Simulation summary

HLE16 predicts that a neutral Rb vacancy (4-fold site) in Rb4SeTe [R-3m] (24-atom cell) has a calculated widest DOS gap near the Fermi level E<sub>F</sub> of 3.156 eV and a calculated gap between the highest occupied and lowest unoccupied levels of 0.000 eV.
DFT-LDA gives MgMnCu<sub>2</sub>S<sub>4</sub>(100) [I-42m] (5.3 Å film) an E<sub>vac</sub> − E<sub>F</sub> of 5.13 eV.
DFT (r2SCAN) predicts that TaCo<sub>2</sub>B<sub>4</sub>(100) [Immm] (7.6 Å film) has an electronic DOS in a window of about ±0.2 eV centered on the Fermi energy of 0.449 states/eV per atom.
PBEsol+DMFT gives a chromium atom occupying a vanadium lattice site in VPt<sub>9</sub>Pd<sub>2</sub> [P4/mmm] (1 in 4) a highest long-lived on-site d-electron moment in the paramagnetic (PM) phase of 3.639 μB and a highest instantaneous on-site magnetic moment of the d electrons of 3.846 μB.
DFT (r2SCAN) predicts that a neutral aluminum monovacancy (site 2 of 4) in Ga<sub>2</sub>Al<sub>2</sub>N<sub>3</sub>As [P1] (32-atom cell, from the pure elements) has a formation enthalpy of 5.16 eV.
DFT (PBEsol) predicts that Na<sub>4</sub>NiPtSe<sub>4</sub> [Cm] has a cell volume per atom of 21.7 Å³/atom.
DFT (r2SCAN) predicts that Hg substituting for In in Ca2PdIn [P4/mmm] (1 in 8) has a relative change in mean atomic volume of -0.512 %.
WC predicts that TiNiP(001) [Pnma] (6.9 Å film) has a magnetization M of 0.16 μB/atom.
PET-MAD-S 1.6 (machine-learned potential) predicts that a neutral F interstitial in Cs2TcF6 [P-3m1] (27-atom cell, from the pure elements) has a formation enthalpy of -2.06 eV.
N12 gives Ni<sub>2</sub>CuIn<sub>2</sub>(10-10) [P-3m1] (10.7 Å film) an electronic DOS in a window of about ±0.2 eV centered on the Fermi energy of 0.522 states/eV per atom.
rVV10 predicts that neutral antisite tellurium on the niobium sublattice in 2H-niobium ditelluride [P6<sub>3</sub>/mmc] (24-atom cell, Te-rich) has a formation enthalpy of 1.40 eV.
DFT (r2SCAN) predicts that a neutral silicon monovacancy in WMn<sub>2</sub>Si [P4/mmm] (32-atom cell, from the pure elements) has a formation enthalpy of 3.95 eV.
hybrid DFT (HSE06) gives RaCa<sub>2</sub>Sb<sub>2</sub> [P-3m1] a calculated E<sub>g</sub> of 1.86 eV.
DFT (PBEsol) predicts that a neutral Ga vacancy (site 2 of 8) in Ga8N3P3Sb2 [Pm] (32-atom cell, from the pure elements) has a formation enthalpy of 2.25 eV.
PET-OMAD-S (machine-learned potential) predicts that MgCu<sub>2</sub>SiS<sub>4</sub> [I-42m] has a Voigt–Reuss–Hill shear modulus of 29.07 GPa, a VRH Young's modulus of 77.87 GPa, a second-order elastic constant C<sub>11</sub> of 108.4 GPa, a second-order elastic constant C<sub>12</sub> of 71.70 GPa, a second-order elastic constant C<sub>13</sub> of 68.62 GPa and a second-order elastic constant C<sub>33</sub> of 95.34 GPa.
DFT (r2SCAN) gives Rh<sub>2</sub>AgSi(110) [P4/mmm] (6.1 Å film) a mean NN distance of 2.525 Å, a separation of the film's two opposite outermost atomic planes of 4.139 Å and a smallest interatomic separation of 2.378 Å.
hybrid DFT (HSE06) predicts that ordered Ge<sub>1.5</sub>Si<sub>15.5</sub>Ga [Fmm2] (middle pair) has a calculated widest DOS gap near the Fermi level E<sub>F</sub> of 0.203 eV and a calculated gap between the highest occupied and lowest unoccupied levels of 0.000 eV.
r2SCAN+SOC predicts that Zr<sub>2</sub>S(11-20) [P-3m1] (10.6 Å film) has an electronic DOS in a window of about ±0.2 eV centered on the Fermi energy of 0.727 states/eV per atom.
WC gives an iridium atom occupying a platinum lattice site in Ca<sub>2</sub>RhPt<sub>3</sub> [R-3m] (1 in 12) an electronic DOS in a window of about ±0.4 eV centered on the Fermi energy of 0.500 states/eV per atom.
r2SCAN+SOC gives ordered Ta<sub>0.8</sub>Nb<sub>0.2</sub>(001) [I4/m] (6.6 Å film) an electronic DOS in a window of about ±0.2 eV centered on the Fermi energy of 1.280 states/eV per atom.
DFT (r2SCAN) gives N substituting for O in RbAgO2 [Pmmm] (1 in 16) a total spin moment per cell of 1 μB and a largest local spin magnetic moment μ<sub>spin</sub> of 0.812 μB.
DFT (PBEsol) predicts that VRu2Si [P4/mmm] has a cell parameter a of 4.147 Å and a cell length c of 2.942 Å.
rev-vdW-DF2 predicts that the (100) surface of Y4AsTe3 [I4/mmm] (6.0 Å film) (remark: doubtful: it includes the strain energy of another functional's geometry) has a surface energy of 0.54 J/m².
HISS predicts that MnPdS<sub>2</sub>(10-10) [R-3m] (4.5 Å film) has a magnetization M of 0.97 μB/atom.